DFT results

Crystal; Space group; System; Functional; Remark; Result
GeMn₄S₈; -; film, in (001) orientation,, about 14 Å thick (on the ordered crystal's own axes), with O for the outermost S; DFT (PBEsol); -; "average nearest-neighbor distance 2.099 Å; distance between the outermost atomic planes 11.19 Å; nearest-neighbor distance between a substituted site and the rest of the film 1.819 Å"
F₄MnZn; P2₁/c, No. 14; (010) slab, 7.2 Å film; hybrid DFT (HSE06); not the ground state; "average nearest-neighbor distance 2.010 Å; film thickness (nucleus to nucleus) 6.882 Å; shortest interatomic contact 1.936 Å"
Zr2Ti2CN3; R3m; (11-20) surface, 4.7 Å film; DFT (PBEsol); -; "average nearest-neighbor distance 2.100 Å; film thickness (nucleus to nucleus) 3.240 Å; shortest interatomic contact 2.035 Å"
Ba₄Ca₅Sr₄; I4/m, No. 87; (100) slab, 22.2 Å film; DFT (r2SCAN); -; "average nearest-neighbor distance 4.053 Å; film thickness (nucleus to nucleus) 22.11 Å; shortest interatomic contact 3.737 Å"